the aqueous cleavage of the Si-H bond of Si(GeH3)2F-H (a cluster model of SiGe) by HF, 3 further explicit waters, etchant at 1 mol/L, associative path
functional: ωB97M-V/SMD//B3LYP-D4
remark: this method missed its lab check; the change with temperature is unreliable
effective activation Gibbs energy at 80 °C (maximum rise above the lowest preceding minimum, reactants included): 73.6 kJ mol⁻¹
decadic logarithm of the Eyring–Polanyi rate per bond in s⁻¹ at 80 °C with etchant at 1 mol dm⁻³: 2.0

the aqueous cleavage of the Si-C bond of SiF3-CH3 (a cluster model of a low-k organosilicate) by water, 1 further explicit water, in pure water, associative path
functional: ωB97M-V/SMD//B3LYP-D4
remark: this method missed its lab check; the change with temperature is unreliable; a lower path may exist
effective activation Gibbs energy at 80 °C (maximum rise above the lowest preceding minimum, reactants included): 189.8 kJ mol⁻¹
log10 of the Eyring rate constant per bond (s⁻¹) in pure water at 80 °C: -15.2
effective activation Gibbs energy at 160 °C (maximum rise above the lowest preceding minimum, reactants included): 202.7 kJ mol⁻¹
log10 of the Eyring rate constant per bond (s⁻¹) in pure water at 160 °C: -11.5

the aqueous cleavage of the Ge-F bond of [GeF4-F]⁻ by water (helped by HF), 3 further explicit waters, etchant at 1 mol/L, associative path
functional: ωB97M-V/SMD//B3LYP-D4
remark: this method missed its lab check; the change with temperature is unreliable
effective activation Gibbs energy at 80 °C (maximum rise above the lowest preceding minimum, reactants included): 65.2 kJ mol⁻¹
decadic logarithm of the Eyring–Polanyi rate per bond in s⁻¹ at 80 °C with etchant at 1 mol dm⁻³: 3.2

the aqueous cleavage of the Si-N bond of Si(NH2)2(OH)-NHSiH3 (a cluster model of silicon nitride) by HF with acetic acid, 3 further explicit waters, etchant at 1 mol/L, its parts already together, associative path
functional: ωB97M-V/SMD//B3LYP-D4
remark: this method missed its lab check; the change with temperature is unreliable; probably overstates the barrier, as another protonated group would leave first; a lower path may exist; ωB97M-V's Si-N barriers are far below those from measured etch rates
overall free-energy barrier ΔG‡ (80 °C, largest climb from the reactants or any earlier minimum, even an off-pathway one): 72.8 kJ mol⁻¹
log10 of the reaction rate per bond in 1/s from the Eyring equation at 80 °C with the preassociated etchant complex at 1 M: 2.1

aqueous-phase reaction of H3PO4 with SiH2(OH)–OSiH3 (hydrogen silsesquioxane cluster model) that breaks the Si–O bond, plus 3 explicit H2O, etchant conc. 1 M, proceeding associatively
functional: ωB97M-V/SMD//B3LYP-D4
remark: this method missed its lab check; the change with temperature is unreliable
effective activation Gibbs energy at 80 °C (maximum rise above the lowest preceding minimum, reactants included): 75.4 kJ mol⁻¹
decadic logarithm of the Eyring–Polanyi rate per bond in s⁻¹ at 80 °C with etchant at 1 mol dm⁻³: 1.7
effective activation Gibbs energy at 160 °C (maximum rise above the lowest preceding minimum, reactants included): 92.3 kJ mol⁻¹
decadic logarithm of the Eyring–Polanyi rate per bond in s⁻¹ at 160 °C with etchant at 1 mol dm⁻³: 1.8

Si-Si bond cleavage in SiH(SiH3)2-SiH3 (a cluster model of silicon) by NH3 in aqueous solution, 3 additional explicit water molecules, 1 M etchant, direct pathway without adduct formation
functional: ωB97M-V/SMD//B3LYP-D4
remark: this method missed its lab check; the change with temperature is unreliable
effective activation Gibbs energy at 80 °C (maximum rise above the lowest preceding minimum, reactants included): 159.1 kJ mol⁻¹
decadic logarithm of the Eyring–Polanyi rate per bond in s⁻¹ at 80 °C with etchant at 1 mol dm⁻³: -10.7

the aqueous oxidation of the Ga-P bond of Ga(OH)2(H2O)-PH2 (a cluster model of GaP) by Br2, 3 further explicit waters, etchant at 1 mol/L, multistep oxidation
functional: ωB97M-V/SMD//B3LYP-D4
remark: this method missed its lab check; the change with temperature is unreliable; rough, as its top isn't a saddle; the metal has fewer neighbors than in many solids, so may react far more easily than its film; the metal may hold too few waters; ωB97M-V's barriers on metals are below measured ones
effective activation Gibbs energy at 80 °C (maximum rise above the lowest preceding minimum, reactants included): 22.2 kJ mol⁻¹
decadic logarithm of the Eyring–Polanyi rate per bond in s⁻¹ at 80 °C with etchant at 1 mol dm⁻³: 9.6

aqueous cleavage of the Si-O bond of SiF2-O in the ring SiF2O(SiH2O)4 (a cluster model of SiO2) by HF2⁻, plus 3 explicit H2O, etchant conc. 1 M, proceeding associatively
functional: ωB97M-V/SMD//B3LYP-D4
remark: this method missed its lab check; the change with temperature is unreliable
effective activation Gibbs energy at 80 °C (maximum rise above the lowest preceding minimum, reactants included): 34.2 kJ mol⁻¹
decadic logarithm of the Eyring–Polanyi rate per bond in s⁻¹ at 80 °C with etchant at 1 mol dm⁻³: 7.8

the aqueous cleavage of the Si-O bond of Si(OH)3-OAs(OH)2 (a cluster model of arsenic-doped oxide) by HF, 3 further explicit waters, etchant at 1 mol/L, associative path
functional: ωB97M-V/SMD//B3LYP-D4
remark: this method missed its lab check; the change with temperature is unreliable
effective activation Gibbs energy at 80 °C (maximum rise above the lowest preceding minimum, reactants included): 59.0 kJ mol⁻¹
decadic logarithm of the Eyring–Polanyi rate per bond in s⁻¹ at 80 °C with etchant at 1 mol dm⁻³: 4.1

bond-breaking attack of HF with HOAc on the Si–Si bond of the Si model cluster Si(SiH3)2(OH)-SiH3 in water, microsolvated by 3 additional H2O, c(preassociated etchant) = 1 mol/L, associative path
functional: ωB97M-V/SMD//B3LYP-D4
remark: this method missed its lab check; the change with temperature is unreliable
effective activation Gibbs energy at 80 °C (maximum rise above the lowest preceding minimum, reactants included): 97.6 kJ mol⁻¹
log10 of the reaction rate per bond in 1/s from the Eyring equation at 80 °C with the preassociated etchant complex at 1 M: -1.6

aqueous etch step in which H2O, aided by the F⁻ ion, breaks the Si-O bond of the SiO2 model cluster SiF3-OSi(OH)3, plus 3 explicit H2O, etchant conc. 1 M, proceeding associatively
functional: ωB97M-V/SMD//B3LYP-D4
remark: this method missed its lab check; the change with temperature is unreliable
overall free-energy barrier ΔG‡ (80 °C, largest climb from the reactants or any earlier minimum, even an off-pathway one): 76.0 kJ mol⁻¹

the aqueous cleavage of the Si-N bond of Si(OH)2-NH in the ring Si(OH)2NH(SiH2NH) (a cluster model of silicon nitride) by HF2⁻, 3 further explicit waters, etchant at 1 mol/L, associative path
functional: ωB97M-V/SMD//B3LYP-D4
remark: this method missed its lab check; the change with temperature is unreliable; ωB97M-V's Si-N barriers are far below those from measured etch rates
effective activation Gibbs energy at 80 °C (maximum rise above the lowest preceding minimum, reactants included): 50.1 kJ mol⁻¹
decadic logarithm of the Eyring–Polanyi rate per bond in s⁻¹ at 80 °C with etchant at 1 mol dm⁻³: 5.5